Computed values

## LaCoBC (Cc)
DFT-PBEsol results
formation energy referenced to the Cc phases of LaCoC2 and LaCoB2: -14.13 meV per atom